First-principles data

Sr3CaCl8 [Pm-3m] by HSE06 -> calculated band gap 6.28 eV